Relaxed structures from a DFT study of an ordered monolayer of the thiol C12H26S (R-SH → RS* + H*, R = dodecyl, H* on a surface anion) on bare tetragonal SrTiO3(001), SrO-ended

They can include metastable forms, forms that only their symmetry keeps from distorting, and reference structures, such as a clean host or a free molecule. Many lattices were held, and may come from another functional. Learned potentials proposed many of the starting structures, and made any amorphous part.

A slab (36 C, 78 H, 28 O, 3 S, 12 Sr and 8 Ti atoms), relaxed in rev-vdW-DF2 with the first 20 atoms held:
165
Lattice="5.5023 0 0 0 11.0046 0 0 0 42" pbc="T T F"
O 5.495 0.001 1
O 2.754 2.752 1
O 5.495 5.503 1
O 2.754 8.255 1
Sr 2.751 0.003 1.193
Sr 5.499 2.754 1.193
Sr 2.751 5.505 1.193
Sr 5.499 8.256 1.193
Ti 5.501 0.002 2.918
Ti 2.749 2.753 2.918
Ti 5.501 5.505 2.918
Ti 2.749 8.256 2.918
O 4.061 1.313 2.957
O 1.31 1.441 2.95
O 4.188 4.064 2.958
O 1.437 4.192 2.951
O 4.061 6.816 2.957
O 1.31 6.943 2.95
O 4.188 9.567 2.958
O 1.437 9.694 2.951
O 5.461 5.452 4.923
O 2.766 8.318 4.93
O 2.786 2.77 4.966
Sr 5.5 2.808 4.961
Sr 2.773 5.543 4.975
Sr 0.006 8.197 4.976
Sr 2.75 10.945 4.97
O 5.472 10.995 4.966
O 1.521 6.74 6.82
Ti 5.489 0.001 6.852
O 1.509 1.237 6.884
Ti 2.742 2.766 6.857
O 1.238 3.969 6.918
O 4.266 7.021 6.896
O 4.26 1.521 6.966
Ti 0.006 5.529 7.011
Ti 2.728 8.23 7.002
O 1.218 9.511 6.972
O 4.006 9.797 7.029
O 3.96 4.24 7.072
Sr 0.024 2.788 8.82
O 0.103 5.599 8.844
Sr 2.683 10.985 8.834
O 2.713 8.166 8.858
Sr 5.437 8.22 8.927
O 0.18 0.19 8.994
O 2.541 2.555 8.998
Sr 2.739 5.59 8.965
H 3.05 2.982 9.76
H 5.179 10.798 9.774
S 4.171 3.987 11.189
S 4.121 9.927 11.288
S 1.512 7.243 11.409
H 2.451 8.226 11.545
H 5.349 0.936 11.924
H 1.962 3.187 11.86
H 0.878 10.49 11.981
C 5.381 10.882 12.245
C 2.964 3.169 12.326
H 3.243 2.109 12.464
C 1.003 7.177 13.169
H 0.065 7.748 13.27
H 0.79 6.12 13.399
H 2.743 4.967 13.476
C 2.904 3.891 13.67
H 2.3 8.799 13.724
H 3.059 7.212 13.809
C 5.207 10.815 13.761
H 5.049 3.931 13.918
H 4.239 0.268 14.044
C 2.119 7.752 14.033
H 0.896 1.577 14.124
H 5.158 9.76 14.087
H 1.815 0.069 14.153
H 2.02 3.533 14.234
C 0.857 0.527 14.472
C 4.153 3.714 14.531
H 4.234 2.654 14.844
H 4.135 5.673 15.434
C 1.869 7.713 15.539
C 4.14 4.616 15.764
H 0.908 8.208 15.782
H 1.779 6.665 15.884
H 3.08 9.458 15.923
C 0.77 0.506 15.998
H 3.97 7.937 15.975
H 0.762 4.53 16.168
H 2.895 0.729 16.339
H 5.328 0.988 16.321
H 2.006 2.255 16.302
H 3.192 4.467 16.32
C 3.014 8.411 16.275
H 0.714 10.464 16.356
C 1.952 1.211 16.666
C 5.312 4.396 16.718
H 5.307 3.346 17.071
H 5.296 6.385 17.565
C 2.914 8.397 17.798
C 5.282 5.336 17.921
H 5.033 8.651 18.131
H 1.961 8.868 18.112
H 4.126 10.165 18.089
C 1.892 1.216 18.193
H 2.876 7.352 18.158
H 1.893 5.249 18.368
H 4.02 1.453 18.509
H 0.951 1.701 18.521
H 3.122 2.975 18.461
H 4.319 5.21 18.458
C 4.085 9.123 18.459
H 1.841 0.175 18.568
C 3.078 1.935 18.838
C 0.93 5.12 18.901
H 0.917 4.072 19.257
H 0.894 7.111 19.747
C 4.031 9.128 19.985
C 0.883 6.062 20.102
H 5.253 10.895 20.247
H 0.653 9.377 20.302
H 3.084 9.599 20.317
C 3.029 1.953 20.366
H 3.999 8.085 20.355
H 4.247 3.722 20.61
H 5.421 5.93 20.632
H 2.994 5.991 20.558
C 5.21 9.856 20.628
H 2.988 0.915 20.748
H 5.157 2.208 20.667
H 2.086 2.433 20.695
C 4.213 2.685 20.997
C 2.031 5.845 21.085
H 2.026 4.791 21.421
H 2.018 7.82 21.973
C 5.153 9.873 22.154
C 1.977 6.765 22.304
H 0.886 0.629 22.408
C 4.173 2.72 22.525
H 5.113 8.833 22.531
H 1.775 10.11 22.49
H 4.207 10.352 22.478
H 5.403 4.483 22.71
H 0.795 2.966 22.829
H 1.002 6.642 22.816
H 4.077 6.618 22.788
C 0.83 10.6 22.8
H 4.141 1.686 22.919
H 3.231 3.199 22.856
C 5.359 3.465 23.138
C 3.104 6.498 23.301
H 3.056 5.44 23.618
H 3.139 8.466 24.24
C 0.761 10.638 24.327
C 3.055 7.405 24.529
H 5.325 0.131 24.634
H 2.03 1.389 24.6
C 5.303 3.553 24.662
H 0.697 9.603 24.713
H 2.899 10.848 24.702
C 1.954 0.349 24.959
H 4.4 4.092 24.994
H 5.275 2.55 25.119
H 0.677 4.083 25.07
H 2.104 7.282 25.073
H 3.876 7.184 25.23
H 1.879 0.377 26.058

A slab (36 C, 78 H, 28 O, 3 S, 12 Sr and 8 Ti atoms), relaxed in rev-vdW-DF2 with the first 20 atoms held:
165
Lattice="5.5023 0 0 0 11.0046 0 0 0 42" pbc="T T F"
O 5.495 0.001 1
O 2.754 2.752 1
O 5.495 5.503 1
O 2.754 8.255 1
Sr 2.751 0.003 1.193
Sr 5.499 2.754 1.193
Sr 2.751 5.505 1.193
Sr 5.499 8.256 1.193
Ti 5.501 0.002 2.918
Ti 2.749 2.753 2.918
Ti 5.501 5.505 2.918
Ti 2.749 8.256 2.918
O 4.061 1.313 2.957
O 1.31 1.441 2.95
O 4.188 4.064 2.958
O 1.437 4.192 2.951
O 4.061 6.816 2.957
O 1.31 6.943 2.95
O 4.188 9.567 2.958
O 1.437 9.694 2.951
O 0.026 0.048 4.899
O 2.728 8.179 4.928
Sr 2.743 0.017 4.972
Sr 0.029 2.73 4.997
O 2.674 2.794 4.996
O 0.032 5.47 4.995
Sr 2.776 5.514 4.972
Sr 0.008 8.267 4.976
Ti 2.804 8.26 6.849
O 3.963 9.747 6.768
O 4.254 1.55 6.86
Ti 2.815 2.746 6.906
O 3.943 4.307 6.929
Ti 0.06 5.469 6.94
O 1.243 9.481 6.851
Ti 0.034 10.972 6.945
O 1.525 1.256 7.043
O 1.532 6.71 6.958
O 4.266 7.043 6.984
O 1.21 3.968 7.164
O 5.298 10.882 8.74
Sr 2.841 5.549 8.906
Sr 0.093 8.328 8.949
O 2.623 8.416 8.915
O 5.371 5.677 8.951
Sr 2.805 10.986 8.957
Sr 0.089 2.462 9.07
O 3.075 2.635 9.055
H 3.103 8.008 9.747
H 0.336 5.254 9.755
H 2.587 2.884 9.893
S 0.896 0.398 11.165
S 1.391 4.254 11.162
S 4.075 7.249 11.234
H 4.474 4.37 11.533
H 2.234 8.746 11.846
H 5.144 2.741 11.911
H 3.822 9.562 11.883
C 5.312 3.832 12.014
C 3.287 8.635 12.161
C 1.435 0.737 12.893
H 2.472 0.385 13.035
H 1.441 1.827 13.063
C 5.34 4.207 13.495
H 4.947 0.299 13.568
H 5.326 5.309 13.585
C 3.348 8.466 13.673
H 0.555 9.942 13.677
H 3.213 3.925 13.799
H 1.377 7.593 13.848
C 0.48 0.027 13.853
H 0.789 3.862 13.941
H 2.686 6.408 13.946
H 4.387 8.239 13.977
H 4.189 2.483 14.104
H 3.104 9.448 14.123
C 4.164 3.582 14.248
C 2.393 7.427 14.26
C 0.667 0.317 15.347
H 0.556 1.402 15.536
H 1.693 0.051 15.668
C 4.173 3.889 15.746
C 2.354 7.547 15.784
H 4.132 10.767 15.776
H 4.018 4.974 15.905
H 0.311 6.885 16.028
H 2.166 8.608 16.047
H 5.291 9.459 16.006
H 2.118 3.301 16.082
H 5.173 3.661 16.165
H 3.356 7.315 16.2
C 5.142 10.543 16.174
H 1.509 5.615 16.31
H 3.293 2.015 16.363
C 3.117 3.098 16.516
C 1.304 6.689 16.482
C 5.139 10.818 17.678
H 4.977 0.894 17.86
H 3.075 10.232 17.938
C 3.084 3.401 18.014
C 1.239 6.978 17.983
H 1.06 8.061 18.133
H 0.63 10.582 18.109
H 2.895 4.48 18.169
H 4.231 8.932 18.236
H 1.038 2.771 18.304
H 4.682 6.381 18.259
H 2.228 6.775 18.439
C 4.057 10.013 18.404
H 4.083 3.203 18.453
H 2.229 1.506 18.617
H 0.348 5.101 18.595
C 0.166 6.185 18.725
C 2.03 2.586 18.763
C 3.973 10.288 19.904
H 3.807 0.365 20.072
H 1.897 9.72 20.13
C 0.092 6.517 20.216
C 1.954 2.892 20.259
H 5.417 7.603 20.343
H 1.769 3.974 20.406
H 4.949 10.059 20.376
H 5.397 2.289 20.492
H 3.53 5.931 20.473
H 3.037 8.411 20.456
C 2.871 9.495 20.609
H 2.938 2.69 20.727
H 1.076 6.317 20.686
H 1.058 1.006 20.824
H 4.69 4.647 20.822
C 0.871 2.087 20.975
C 4.51 5.732 20.952
C 2.784 9.796 22.105
H 2.646 10.885 22.25
C 4.413 6.055 22.443
H 0.694 9.299 22.359
C 0.759 2.377 22.472
H 4.193 1.781 22.646
H 0.574 3.458 22.628
H 4.241 7.141 22.576
H 3.754 9.551 22.581
H 2.34 5.487 22.66
H 1.793 7.959 22.698
C 1.665 9.051 22.831
H 5.385 5.843 22.931
H 5.345 0.491 22.983
H 1.727 2.16 22.967
H 3.481 4.189 23.005
C 5.156 1.567 23.149
C 3.308 5.271 23.151
C 1.604 9.382 24.323
H 1.526 10.478 24.446
C 5.026 1.847 24.645
C 3.206 5.582 24.643
H 4.977 9.009 24.611
H 4.79 2.909 24.83
H 2.992 6.65 24.813
H 2.56 9.093 24.797
H 0.506 7.603 24.954
C 0.442 8.7 25.044
H 4.229 1.241 25.105
H 2.406 4.996 25.126
H 0.465 1.62 25.173
H 4.152 5.349 25.162
H 0.423 8.951 26.116

A slab (36 C, 78 H, 28 O, 3 S, 12 Sr and 8 Ti atoms), relaxed in rev-vdW-DF2 with the first 20 atoms held:
165
Lattice="5.5023 0 0 0 11.0046 0 0 0 42" pbc="T T F"
O 5.495 0.001 1
O 2.754 2.752 1
O 5.495 5.503 1
O 2.754 8.255 1
Sr 2.751 0.003 1.193
Sr 5.499 2.754 1.193
Sr 2.751 5.505 1.193
Sr 5.499 8.256 1.193
Ti 5.501 0.002 2.918
Ti 2.749 2.753 2.918
Ti 5.501 5.505 2.918
Ti 2.749 8.256 2.918
O 4.061 1.313 2.957
O 1.31 1.441 2.95
O 4.188 4.064 2.958
O 1.437 4.192 2.951
O 4.061 6.816 2.957
O 1.31 6.943 2.95
O 4.188 9.567 2.958
O 1.437 9.694 2.951
O 0.026 0.045 4.896
O 2.729 8.183 4.925
Sr 2.743 0.018 4.968
Sr 0.028 2.733 4.995
O 2.675 2.794 4.992
O 0.03 5.468 4.991
Sr 2.777 5.515 4.969
Sr 0.01 8.268 4.977
Ti 2.804 8.263 6.847
O 3.956 9.754 6.766
O 4.258 1.554 6.853
Ti 2.814 2.746 6.901
O 3.941 4.306 6.926
Ti 0.061 5.475 6.938
O 1.536 6.707 6.943
O 1.237 9.476 6.852
Ti 0.031 10.973 6.937
O 1.527 1.25 7.034
O 4.269 7.046 6.981
O 1.208 3.963 7.161
O 5.293 10.896 8.732
Sr 2.838 5.538 8.887
O 5.385 5.685 8.942
O 2.624 8.418 8.908
Sr 0.098 8.347 8.97
Sr 2.794 10.983 8.962
Sr 0.09 2.444 9.069
O 3.068 2.615 9.053
H 0.336 5.255 9.749
H 3.105 7.994 9.731
H 2.59 2.9 9.888
S 0.833 0.27 11.19
S 1.399 4.246 11.156
S 4.06 7.18 11.194
H 4.478 4.308 11.527
H 5.17 2.658 11.796
H 2.097 8.459 11.899
H 3.597 9.427 11.945
C 5.321 3.744 11.966
C 3.163 8.441 12.19
C 1.378 0.486 12.94
H 2.441 0.201 13.032
H 1.31 1.555 13.208
C 5.363 3.998 13.471
H 0.587 9.58 13.526
H 5.296 5.085 13.661
H 2.711 6.095 13.687
C 3.294 8.187 13.683
H 4.952 10.913 13.713
H 4.265 2.182 13.865
H 3.267 3.64 13.937
H 0.844 3.671 13.856
H 4.358 8.011 13.923
C 0.511 10.631 13.863
H 1.383 7.22 13.999
C 4.261 3.236 14.21
C 2.453 7.031 14.218
H 3.006 9.111 14.218
C 0.845 10.705 15.361
H 1.92 10.491 15.519
H 0.682 0.73 15.736
C 4.456 3.254 15.726
C 2.663 6.875 15.723
H 0.145 8.7 15.745
H 0.006 2.987 15.95
H 1.9 4.858 15.935
H 3.724 6.611 15.912
H 3.649 1.274 16.016
H 4.433 9.947 16.029
H 4.317 4.28 16.117
H 0.701 6.121 16.234
H 2.513 7.859 16.211
C 0.004 9.712 16.171
H 2.481 2.566 16.31
C 1.763 5.851 16.403
C 3.541 2.281 16.465
C 0.305 9.653 17.671
H 1.375 9.408 17.824
C 2.036 5.757 17.904
H 5.075 7.631 17.916
C 3.84 2.193 17.961
H 4.909 1.933 18.099
H 3.099 5.484 18.061
H 0.153 10.651 18.127
H 3.098 0.179 18.206
H 1.246 3.76 18.17
H 3.872 8.875 18.26
H 3.71 3.189 18.428
H 1.916 6.76 18.359
C 4.942 8.619 18.399
H 0.083 5.045 18.507
H 1.907 1.43 18.57
C 1.146 4.758 18.638
C 2.977 1.167 18.691
C 5.241 8.492 19.893
H 0.806 8.223 20.03
C 1.465 4.653 20.129
H 4.479 6.474 20.118
C 3.304 1.043 20.178
H 4.373 0.775 20.295
H 2.528 4.365 20.254
H 0.669 2.658 20.381
H 5.115 9.478 20.38
H 2.556 10.033 20.404
H 3.3 7.734 20.491
H 1.368 5.651 20.599
C 4.367 7.46 20.611
H 3.187 2.031 20.666
H 5.019 3.945 20.746
H 1.371 0.282 20.777
C 2.439 0.012 20.899
C 0.579 3.65 20.865
C 4.693 7.327 22.099
H 0.253 7.03 22.214
C 0.904 3.519 22.352
H 3.871 5.337 22.36
C 2.757 10.874 22.387
H 1.964 3.218 22.47
H 3.823 10.594 22.51
H 0.097 1.528 22.579
H 4.607 8.319 22.582
H 1.993 8.865 22.577
H 0.816 4.51 22.838
C 3.809 6.329 22.847
H 2.749 6.64 22.762
H 2.645 0.851 22.886
H 4.454 2.814 22.955
H 0.817 10.12 22.964
C 0.009 2.512 23.076
C 1.88 9.838 23.089
C 4.178 6.194 24.326
H 5.216 5.821 24.407
C 0.336 2.367 24.561
C 2.198 9.679 24.574
H 1.383 2.049 24.706
H 3.218 4.26 24.656
H 3.256 9.407 24.724
H 4.177 7.196 24.792
H 5.19 1.62 25.048
H 1.58 8.894 25.04
H 0.207 3.324 25.093
C 3.235 5.27 25.097
H 2.202 5.657 25.074
H 2.016 10.62 25.121
H 3.534 5.17 26.152

A slab (36 C, 78 H, 28 O, 3 S, 12 Sr and 8 Ti atoms), relaxed in rev-vdW-DF2 with the first 20 atoms held:
165
Lattice="5.5023 0 0 0 11.0046 0 0 0 42" pbc="T T F"
O 5.495 0.001 1
O 2.754 2.752 1
O 5.495 5.503 1
O 2.754 8.255 1
Sr 2.751 0.003 1.193
Sr 5.499 2.754 1.193
Sr 2.751 5.505 1.193
Sr 5.499 8.256 1.193
Ti 5.501 0.002 2.918
O 1.31 1.441 2.95
Ti 2.749 2.753 2.918
Ti 5.501 5.505 2.918
O 1.31 6.943 2.95
Ti 2.749 8.256 2.918
O 4.061 1.313 2.957
O 4.188 4.064 2.958
O 1.437 4.192 2.951
O 4.061 6.816 2.957
O 4.188 9.567 2.958
O 1.437 9.694 2.951
O 2.75 2.703 4.923
O 0.007 5.522 4.906
Sr 2.733 0.059 4.989
Sr 0.01 2.812 4.972
Sr 2.757 5.462 4.96
Sr 5.486 8.204 4.954
O 2.718 8.322 4.97
O 0.029 10.964 4.993
O 1.468 4.233 6.839
Ti 5.478 0.021 6.895
O 1.247 1.457 6.942
O 4.222 4.019 6.895
O 4.009 6.766 6.856
O 1.28 7.019 6.927
Ti 2.76 8.29 6.872
O 4.3 9.473 6.935
O 4.02 1.234 6.974
Ti 2.735 2.778 6.979
Ti 5.501 5.54 6.964
O 1.551 9.747 7.136
O 2.648 2.796 8.841
Sr 0.007 2.903 8.821
O 0.018 5.495 8.838
Sr 2.768 5.465 8.797
Sr 0.008 8.219 8.849
Sr 2.684 0.191 9.01
O 2.996 7.999 8.983
O 5.467 10.921 9.003
H 2.522 8.451 9.761
H 5.242 0.36 9.875
S 1.446 9.419 11.192
S 4.422 1.802 11.326
H 3.363 3.725 11.745
S 2.871 5.03 11.841
H 1.187 1.265 12.048
H 4.514 6.784 11.991
H 3.678 8.807 11.957
H 5.268 5.178 12.053
C 4.436 5.783 12.445
C 2.692 8.914 12.447
C 0.231 1.437 12.571
H 2.41 7.929 12.857
H 5.478 0.484 13.061
H 0.628 3.497 13.084
H 2.993 10.94 13.095
C 0.404 2.547 13.602
C 2.802 9.954 13.556
H 2.476 2.109 14.024
C 4.463 5.881 13.966
H 4.869 9.538 14.016
H 4.955 2.7 14.146
H 0.343 7.547 14.051
H 1.828 10.034 14.077
H 1.113 5.96 14.165
H 3.58 6.456 14.302
H 4.355 4.87 14.399
C 0.234 6.54 14.498
C 1.535 2.244 14.591
C 3.909 9.636 14.56
H 3.717 8.655 15.032
H 1.337 1.278 15.093
H 1.958 4.291 15.136
H 4.218 0.681 15.172
C 1.726 3.336 15.643
C 4.05 10.701 15.646
C 0.229 6.652 16.023
H 3.784 2.879 16.124
H 0.626 10.309 16.087
H 0.769 3.498 16.18
H 1.613 8.31 16.155
H 3.091 10.792 16.195
H 2.374 6.721 16.274
H 4.846 7.234 16.343
H 0.106 5.645 16.465
C 1.488 7.302 16.593
C 5.173 10.414 16.639
C 2.825 3.025 16.658
H 4.992 9.437 17.123
H 0.015 1.462 17.231
H 2.607 2.059 17.152
H 3.246 5.069 17.228
C 5.33 0.484 17.713
C 3.004 4.109 17.721
C 1.476 7.41 18.118
H 1.903 0.079 18.17
H 5.053 3.643 18.227
H 2.039 4.27 18.243
H 4.372 0.595 18.259
H 2.871 9.056 18.252
H 3.621 7.463 18.369
H 0.593 7.997 18.434
H 1.342 6.402 18.558
C 0.944 0.186 18.713
C 4.087 3.787 18.749
C 2.739 8.049 18.691
H 3.86 2.816 19.229
H 0.753 10.211 19.189
H 1.287 2.233 19.327
H 4.503 5.823 19.349
C 1.093 1.25 19.798
C 4.254 4.857 19.827
C 2.733 8.16 20.215
H 3.165 0.851 20.278
H 0.13 1.359 20.334
H 0.795 4.38 20.34
H 3.284 5.011 20.341
H 4.142 9.795 20.326
H 4.878 8.196 20.45
H 1.856 8.756 20.532
H 2.594 7.155 20.659
C 2.196 0.94 20.808
C 4.005 8.793 20.776
C 5.328 4.515 20.858
H 5.096 3.534 21.316
H 2.006 10.954 21.259
H 2.542 2.97 21.47
H 0.24 6.537 21.51
C 2.322 1.983 21.917
C 5.493 5.559 21.962
C 4.023 8.919 22.3
H 5.463 10.527 22.335
H 4.362 1.504 22.436
H 1.345 2.092 22.428
H 2.031 5.063 22.453
H 4.525 5.7 22.483
H 0.667 8.921 22.51
H 3.157 9.523 22.631
H 3.888 7.92 22.756
C 5.315 9.547 22.825
C 3.392 1.639 22.951
C 1.067 5.185 22.981
H 3.15 0.659 23.401
H 0.831 4.194 23.407
H 3.808 3.669 23.644
H 1.526 7.186 23.721
C 3.545 2.681 24.058
C 1.231 6.199 24.11
C 5.344 9.723 24.342
H 2.607 2.8 24.625
H 0.286 6.328 24.666
H 0.8 10.15 24.681
H 4.54 10.397 24.681
H 4.335 2.396 24.772
H 2.002 5.879 24.829
H 5.208 8.758 24.856

A slab (36 C, 78 H, 28 O, 3 S, 12 Sr and 8 Ti atoms), relaxed in rev-vdW-DF2 with the first 20 atoms held:
165
Lattice="5.5023 0 0 0 11.0046 0 0 0 42" pbc="T T F"
O 5.495 0.001 1
O 2.754 2.752 1
O 5.495 5.503 1
O 2.754 8.255 1
Sr 2.751 0.003 1.193
Sr 5.499 2.754 1.193
Sr 2.751 5.505 1.193
Sr 5.499 8.256 1.193
Ti 5.501 0.002 2.918
O 1.31 1.441 2.95
Ti 2.749 2.753 2.918
Ti 5.501 5.505 2.918
O 1.31 6.943 2.95
Ti 2.749 8.256 2.918
O 4.061 1.313 2.957
O 4.188 4.064 2.958
O 1.437 4.192 2.951
O 4.061 6.816 2.957
O 4.188 9.567 2.958
O 1.437 9.694 2.951
O 2.755 2.737 4.899
O 5.497 5.533 4.906
Sr 2.773 0.055 4.963
Sr 5.498 2.8 4.977
Sr 2.752 5.453 4.981
Sr 0.003 8.198 4.974
O 2.713 8.361 5
O 0.012 10.889 4.991
O 1.454 1.265 6.843
O 1.325 4.091 6.817
Ti 0.02 0.005 6.894
O 4.212 1.431 6.898
O 4.074 4.175 6.9
O 1.427 6.866 6.923
O 4.168 6.948 6.87
Ti 2.767 8.264 6.89
Ti 2.739 2.754 6.954
Ti 0.011 5.487 6.965
O 4.072 9.687 7.059
O 1.33 9.575 7.225
O 2.598 2.745 8.798
Sr 2.771 5.408 8.841
O 0.019 5.507 8.837
Sr 0.011 8.079 8.848
Sr 2.801 0.184 8.868
Sr 5.459 2.839 8.911
O 5.37 0.294 8.989
O 2.974 7.941 9.032
H 0.235 10.812 9.786
H 2.698 8.406 9.868
S 1.429 9.583 11.061
S 4.205 2.663 11.552
H 3.163 4.471 11.833
S 2.557 5.774 11.815
H 4.923 6.367 11.767
H 1.113 2.743 12.024
H 3.849 7.765 12.088
H 1.655 0.634 12.319
H 0.312 4.292 12.316
C 4.046 6.709 12.344
C 0.207 3.204 12.466
C 1.545 10.58 12.605
H 3.648 10.208 12.916
H 0.584 10.475 13.135
C 2.709 10.167 13.5
C 4.264 6.546 13.845
H 2.573 9.119 13.828
H 0.869 7.052 13.913
C 0.199 2.925 13.968
H 0.229 1.834 14.15
H 4.414 5.475 14.073
H 2.322 3.272 14.194
H 5.287 8.43 14.172
H 2.991 1.123 14.348
H 4.746 3.283 14.399
H 1.329 4.705 14.422
H 3.331 6.836 14.365
C 5.43 7.358 14.408
C 2.828 0.091 14.712
C 1.377 3.624 14.652
H 4.915 10.703 15.126
H 1.867 0.101 15.263
C 3.953 10.716 15.676
C 0.044 7.177 15.923
H 3.796 9.685 16.047
H 2.148 7.649 16.118
C 1.442 3.445 16.167
H 0.165 6.1 16.154
H 3.55 3.901 16.335
H 1.073 9.039 16.318
H 1.545 2.372 16.419
H 4.59 7.476 16.396
H 4.225 1.699 16.481
H 2.495 5.302 16.519
H 0.486 3.776 16.62
C 1.184 7.965 16.563
C 2.596 4.233 16.79
C 4.067 0.671 16.861
H 0.65 0.296 17.299
H 3.102 0.692 17.405
C 5.186 0.318 17.84
C 1.249 7.794 18.081
H 5.029 10.297 18.228
C 2.689 4.102 18.308
H 1.358 6.719 18.327
H 3.349 8.271 18.29
H 4.794 4.583 18.46
H 0.283 8.106 18.524
H 2.27 9.658 18.48
H 5.436 2.32 18.621
H 2.804 3.035 18.58
H 3.725 5.975 18.644
C 2.382 8.586 18.732
H 1.732 4.43 18.762
C 3.837 4.907 18.916
C 5.29 1.294 19.012
H 1.877 0.95 19.451
H 4.325 1.311 19.558
C 0.912 0.965 19.994
C 2.449 8.427 20.25
C 3.93 4.773 20.435
H 4.543 8.925 20.431
H 0.767 10.945 20.388
H 2.567 7.356 20.506
H 0.526 5.271 20.593
H 3.455 10.303 20.622
H 4.053 3.705 20.7
H 1.482 8.735 20.694
H 1.165 2.971 20.759
H 4.948 6.652 20.791
H 2.969 5.088 20.887
C 3.58 9.235 20.884
C 5.069 5.583 21.053
C 1.004 1.951 21.157
H 3.082 1.584 21.633
H 0.03 1.982 21.686
C 2.108 1.622 22.161
C 3.678 9.097 22.403
H 0.272 9.602 22.517
H 1.943 0.607 22.572
C 5.17 5.433 22.57
H 1.768 5.92 22.694
H 3.801 8.03 22.672
H 4.689 10.976 22.731
H 5.283 4.362 22.824
H 2.378 3.635 22.891
H 0.7 7.296 22.948
H 2.724 9.416 22.868
H 4.218 5.755 23.04
C 4.827 9.913 22.997
C 0.824 6.223 23.183
C 2.2 2.628 23.309
H 4.28 2.236 23.842
H 1.221 2.679 23.823
C 3.29 2.294 24.325
C 4.955 9.772 24.513
C 0.947 6.031 24.693
H 3.1 1.32 24.806
H 5.153 8.727 24.799
H 1.135 4.974 24.943
H 0.273 10.391 24.91
H 4.026 10.085 25.018
H 3.353 3.056 25.119
H 1.773 6.628 25.113
H 0.019 6.332 25.208

A slab (12 C, 26 H, 14 O, 1 S, 6 Sr and 4 Ti atoms), relaxed in rev-vdW-DF2 with the first 10 atoms held:
63
Lattice="5.5023 0 0 0 5.5023 0 0 0 42" pbc="T T F"
O 5.495 0.001 1
O 2.754 2.752 1
Sr 2.751 0.003 1.193
Sr 5.499 2.754 1.193
Ti 5.501 0.002 2.918
O 1.31 1.441 2.95
Ti 2.749 2.753 2.918
O 4.061 1.313 2.957
O 4.188 4.064 2.958
O 1.437 4.192 2.951
O 2.787 2.711 4.933
O 5.464 0.063 4.955
Sr 5.495 2.742 4.972
Sr 2.749 5.5 4.971
O 1.275 4.06 6.813
Ti 0.014 5.489 6.845
O 4.06 4.226 6.918
O 1.449 1.286 6.956
Ti 2.758 2.756 7.012
O 4.229 1.438 7.084
O 2.639 2.908 8.838
Sr 2.741 5.489 8.837
Sr 0.049 2.763 8.867
O 0.205 5.273 9.008
H 5.252 0.251 9.779
S 4.118 1.341 11.113
H 3.098 4.094 11.798
H 5.395 5.01 12.14
C 4.513 0.111 12.424
C 3.312 4.708 12.697
H 2.422 5.342 12.872
H 2.127 2.249 13.248
H 4.785 0.671 13.334
H 4.415 3.14 13.696
C 3.522 3.768 13.885
C 2.316 2.865 14.149
H 1.412 3.49 14.293
H 1.158 0.38 14.757
H 3.742 4.366 14.791
H 3.421 1.352 15.235
C 2.504 1.961 15.368
C 1.322 1.03 15.638
H 0.398 1.632 15.748
H 2.686 2.588 16.263
H 0.19 4.056 16.277
H 2.44 5.068 16.772
C 1.51 0.16 16.881
C 0.34 4.717 17.153
H 4.909 5.308 17.248
H 1.667 0.812 17.762
H 4.718 2.247 17.8
H 1.459 3.271 18.308
C 0.526 3.86 18.405
C 4.859 2.912 18.674
H 3.924 3.5 18.762
H 3.709 0.44 19.327
H 0.674 4.52 19.284
H 0.471 1.476 19.842
C 5.039 2.061 19.932
C 3.864 1.116 20.184
H 2.928 1.681 20.332
H 5.177 2.727 20.804
H 4.025 0.491 21.078

A slab (12 C, 26 H, 14 O, 1 S, 6 Sr and 4 Ti atoms), relaxed in rev-vdW-DF2 with the first 10 atoms held:
63
Lattice="5.5023 0 0 0 5.5023 0 0 0 42" pbc="T T F"
O 5.495 0.001 1
O 2.754 2.752 1
Sr 2.751 0.003 1.193
Sr 5.499 2.754 1.193
Ti 5.501 0.002 2.918
O 1.31 1.441 2.95
Ti 2.749 2.753 2.918
O 4.061 1.313 2.957
O 4.188 4.064 2.958
O 1.437 4.192 2.951
O 0.039 5.456 4.934
Sr 2.756 0.002 4.973
Sr 0.01 2.763 4.97
O 2.692 2.801 4.954
O 4.199 1.477 6.806
Ti 2.761 2.739 6.845
O 1.474 1.296 6.935
O 4.026 4.199 6.94
Ti 5.499 0.002 7.012
O 1.312 4.023 7.084
Sr 2.763 0.005 8.847
O 5.372 0.134 8.843
Sr 5.476 2.718 8.856
O 2.962 2.529 8.994
H 2.49 3.022 9.749
S 1.409 4.064 11.132
H 2.594 2.029 11.796
H 4.186 4.053 12.061
C 2.326 2.972 12.306
C 3.572 3.639 12.883
H 1.624 2.698 13.113
H 4.201 2.863 13.36
H 4.926 0.553 13.453
H 2.526 5.438 13.489
C 3.273 4.735 13.905
C 4.526 0.003 14.328
H 5.323 4.79 14.613
H 2.803 4.275 14.797
H 0.321 2.398 14.962
H 3.438 1.646 15.234
C 4.282 0.972 15.485
C 0.007 1.809 15.846
H 0.857 1.138 16.077
H 3.955 0.399 16.375
H 1.238 4.25 16.478
H 4.403 3.406 16.801
C 5.273 2.756 17.023
C 0.979 3.631 17.359
H 1.861 2.987 17.546
H 4.99 2.164 17.915
H 2.173 0.574 18.011
H 5.36 5.174 18.379
C 0.75 4.544 18.565
C 1.942 5.444 18.89
H 2.841 4.82 19.061
H 0.506 3.925 19.452
H 3.14 2.397 19.57
H 0.812 1.459 19.933
C 1.711 0.838 20.108
C 2.904 1.74 20.424
H 3.805 1.142 20.639
H 1.478 0.204 20.984
H 2.711 2.384 21.296
